We ran r2SCAN+U on SrCoAsO5H (space group P212121) and found that its average Sr Bader charge is 1.67 e, its average Co Bader charge is 1.43 e, its average H Bader charge is 0.62 e, its average As Bader charge is 2.79 e and its average O Bader charge is -1.30 e.

We ran DFT-r2SCAN on CaMgTi2O6 (calcium magnesium titanium oxide) (space group C2/c) and found that its average Ca Bader charge is 1.64 e, its average Mg Bader charge is 1.75 e, its average Ti Bader charge is 2.28 e and its average O Bader charge is -1.32 e.

We ran DFT-r2SCAN on W3Cr13 intermetallic (space group Amm2) and found that its average W Bader charge is -0.57 e and its average Cr Bader charge is 0.13 e.

When C11H14N3O5P (space group P-1) is calculated with r2SCAN+rVV10, the average C Bader charge is 0.14 e, the average H Bader charge is 0.15 e, the average P Bader charge is 3.59 e, the average O Bader charge is -1.33 e and the average N Bader charge is -0.16 e.

We ran DFT-r2SCAN on CaLaRh2N2 (calcium lanthanum rhodium nitride) (space group P-4m2) and found that its average Ca Bader charge is 1.46 e, its average La Bader charge is 1.72 e, its average Rh Bader charge is -0.22 e and its average N Bader charge is -1.37 e.

When CaNi2Sb2 (calcium nickel antimonide) (space group C2/m) is calculated with DFT-r2SCAN, the average Ca Bader charge is 1.43 e, the average Ni Bader charge is -0.32 e and the average Sb Bader charge is -0.39 e.

We ran DFT-r2SCAN on Ca3Au2Zn intermetallic (space group P4/mmm) and found that its average Ca Bader charge is 1.36 e, its average Au Bader charge is -1.46 e and its average Zn Bader charge is -1.15 e.

When ZnVSF5 (space group P-1) is calculated with r2SCAN+U, the average Zn Bader charge is 1.38 e, the average V Bader charge is 2.31 e, the average S Bader charge is -0.18 e and the average F Bader charge is -0.70 e.

When Na2Pd3In intermetallic (space group R-3m) is calculated with DFT-r2SCAN, the average Na Bader charge is 0.80 e, the average Pd Bader charge is -0.64 e and the average In Bader charge is 0.33 e.

When CoRh2 intermetallic (space group P-3m1) is calculated with DFT-r2SCAN, the average Co Bader charge is 0.16 e and the average Rh Bader charge is -0.08 e.

We ran r2SCAN+rVV10 on Rb2SiOS2 (space group C2/m) and found that its average Rb Bader charge is 0.83 e, its average Si Bader charge is 2.99 e, its average O Bader charge is -1.69 e and its average S Bader charge is -1.48 e.

When TiNbSnB (titanium niobium tin boride) (space group P-6m2) is calculated with DFT-r2SCAN, the average Ti Bader charge is 1.42 e, the average Nb Bader charge is 1.10 e, the average Sn Bader charge is -0.74 e and the average B Bader charge is -1.78 e.

When Ni3Rh4Ir2 intermetallic (space group C2/m) is calculated with DFT-r2SCAN, the average Ni Bader charge is 0.24 e, the average Rh Bader charge is -0.07 e and the average Ir Bader charge is -0.21 e.

When ScMg6Ag (space group P4/mmm) is calculated with DFT-r2SCAN, the average Sc Bader charge is 0.88 e, the average Mg Bader charge is 0.43 e and the average Ag Bader charge is -3.49 e.

When indium fluoride (InF3) (space group Cmcm) is calculated with DFT-r2SCAN, the average In Bader charge is 2.25 e and the average F Bader charge is -0.75 e.

We ran DFT-r2SCAN on Y3ReO8 (space group P21/c) and found that its average Y Bader charge is 2.26 e, its average Re Bader charge is 3.12 e and its average O Bader charge is -1.24 e.

When PtZn5 intermetallic (space group Cmmm) is calculated with DFT-r2SCAN, the average Pt Bader charge is -1.05 e and the average Zn Bader charge is 0.21 e.

When C11H6Cl2FN (space group P-1) is calculated with r2SCAN+rVV10, the average C Bader charge is 0.17 e, the average H Bader charge is 0.09 e, the average N Bader charge is -1.33 e, the average Cl Bader charge is -0.23 e and the average F Bader charge is -0.69 e.

We ran DFT-r2SCAN on SmV2O6(IO3) (space group Pbcm) and found that its average Sm Bader charge is 2.35 e, its average V Bader charge is 2.30 e, its average I Bader charge is 2.75 e and its average O Bader charge is -1.08 e.

When CoRuIr2O8 (cobalt ruthenium iridium oxide) (space group Cmmm) is calculated with r2SCAN+U, the average Co Bader charge is 1.51 e, the average Ru Bader charge is 1.99 e, the average Ir Bader charge is 2.02 e and the average O Bader charge is -0.94 e.

When Hf4NiC2 (hafnium nickel carbide) (space group Cmcm) is calculated with DFT-r2SCAN, the average Hf Bader charge is 1.61 e, the average Ni Bader charge is -2.02 e and the average C Bader charge is -2.21 e.

We ran DFT-r2SCAN on BaIrCuAl5 intermetallic (space group Imm2) and found that its average Ba Bader charge is 1.17 e, its average Ir Bader charge is -4.56 e, its average Cu Bader charge is -2.73 e and its average Al Bader charge is 1.22 e.

We ran DFT-r2SCAN on lithium niobate-type zinc metagermanate and found that its average Zn Bader charge is 1.37 e, its average Ge Bader charge is 2.55 e and its average O Bader charge is -1.31 e.

We ran DFT-r2SCAN on V6IrGa intermetallic (space group Pm-3) and found that its average V Bader charge is 0.60 e, its average Ir Bader charge is -2.45 e and its average Ga Bader charge is -1.15 e.

When BaV2P2 (barium vanadium phosphide) (space group I4/mmm) is calculated with DFT-r2SCAN, the average Ba Bader charge is 1.32 e, the average V Bader charge is 0.98 e and the average P Bader charge is -1.64 e.

When NaMgAsTe3 (space group P21/m) is calculated with r2SCAN+rVV10, the average Na Bader charge is 0.84 e, the average Mg Bader charge is 1.60 e, the average As Bader charge is 0.25 e and the average Te Bader charge is -0.90 e.

When Sr2In3Ge (strontium indium germanide) (space group Pmm2) is calculated with DFT-r2SCAN, the average Sr Bader charge is 1.39 e, the average In Bader charge is -0.58 e and the average Ge Bader charge is -1.06 e.

When C5H11NNiO7S (space group P21) is calculated with r2SCAN+rVV10, the average N Bader charge is -1.10 e, the average H Bader charge is 0.42 e, the average Ni Bader charge is 1.34 e, the average C Bader charge is 0.78 e, the average O Bader charge is -1.26 e and the average S Bader charge is 0.02 e.

We ran r2SCAN+rVV10 on Rb2SrPaS4 (rubidium strontium protactinium sulfide) (space group P2/m) and found that its average Rb Bader charge is 0.80 e, its average Sr Bader charge is 1.52 e, its average Pa Bader charge is 2.25 e and its average S Bader charge is -1.34 e.

We ran r2SCAN+rVV10 on C20H18 (space group C2) and found that its average C Bader charge is -0.03 e and its average H Bader charge is 0.03 e.

When MgZnGe (magnesium zinc germanide) (space group Pnma) is calculated with DFT-r2SCAN, the average Mg Bader charge is 1.60 e, the average Zn Bader charge is 0.06 e and the average Ge Bader charge is -1.66 e.

We ran DFT-r2SCAN on Mg2PdO4 (magnesium palladium oxide) (space group Imma) and found that its average Mg Bader charge is 1.75 e, its average Pd Bader charge is 1.48 e and its average O Bader charge is -1.24 e.